DFT results

According to r²SCAN+rVV10, a 5-layer stack of BN in Ab Ba Cb Ba Ab stacking (sites lettered from the bottom, anions in capitals) (remark: not checked against measurements) has a computed band gap of 4.81 eV. According to PBEsol on HSE06 geometries, a complex of phosphorus incorporated on the silicon sublattice and an interstitial hydrogen atom in beta-trisilicon tetranitride (spin-1/2 center with charge +1 and roughly C1 symmetry) (remark: this charge is never the stable one) has a net spin on all the H atoms of 0.77 electrons, a net spin on all the N atoms of 0.22 electrons, a net spin on all the P atoms of 0.00 electrons and a net spin on all the Si atoms of 0.01 electrons. According to r²SCAN ΔSCF on r²SCAN+rVV10 geometries, a C atom (in C4H10Al; bonded to 2 H, C and Al; one of 2 alike) of reacted AlEt3 (split into C4H10Al (on Ge) and C2H5 (on Si)) on dimerized (100) surface of Si0.5Ge0.5 with (2×1) periodicity and one hydrogen atom adsorbed on each dimer atom (surface concentration Γ = 0.82 nm⁻²) (remark: not checked against measurements; one random arrangement of the alloy; other products may be lower) has a core-level C 1s binding-energy shift (relative to C bonded to 2 H, C and Al in gaseous AlEt3) of -0.94 eV, an initial-state part of the C 1s shift (relative to C bonded to 2 H, C and Al in gaseous AlEt3) of 0.53 eV and a final-state (screening) part of the C 1s shift (relative to C bonded to 2 H, C and Al in gaseous AlEt3) of -1.47 eV. According to binary-encounter-Bethe (BEB) theory on Hartree-Fock orbitals with an ωB97M-V threshold, gaseous BMe(OH)2 (name: dihydroxy(methyl)borane) (remark: not checked against measurements) has an electron-impact ionization rate coefficient (Maxwellian electrons, kT = 2 eV) of 5.7e-17 m³/s, an electron-impact ionization rate coefficient (Maxwellian electrons, kT = 3 eV) of 7e-16 m³/s, an electron-impact ionization rate coefficient (Maxwellian electrons, kT = 5 eV) of 6.3e-15 m³/s and an electron-impact ionization rate coefficient (Maxwellian electrons, kT = 10 eV) of 4.2e-14 m³/s.